Computed values

Within r2SCAN+rVV10 shifted to the HSE06 gap, tetragonal Cs2ZrBr5Cl [I4mm] is found to have a RI (long-wavelength limit) of 1.89, a high-frequency relative permittivity of 3.57, a real refractive index (589 nm) of 1.95, a Δn (long-wavelength limit) of 0.024, a double refraction for 589 nm light of 0.031 and an Abbe number of 19.